Simulation summary

crystal, symmetry, method, atomic volume [Å^3/atom]
Y-Pt-Zn compound Y3PtZn3, Imm2, r²SCAN, 22